DFT results

compound, case, functional, remark, Arrhenius activation energy of molecular desorption (250 °C) [eV], log10 of the rate constant of molecular desorption in s⁻¹ (150 °C), log10 of the rate constant of molecular desorption in s⁻¹ (250 °C), log10 of the rate constant of molecular desorption in s⁻¹ (350 °C)
amorphous SiO2 with 4.1 OH per nm², "bis(cyclopentadienyl)cobalt adsorbed on a full inhibitor layer of (dimethylamino)trimethylsilane (bound by SiMe3(NMe2) + H* → SiC3H9* + C2H7N; 2.8 per nm²), less one molecule per cell,, 1.45 nm² cell", transition-state theory on rev-vdW-DF2//r2SCAN+rVV10, not checked against measurements; one patch of a glass that a learned potential made; the slab has a lower form; with estimated vibrations, 0.56, 9.4, 10.8, 11.6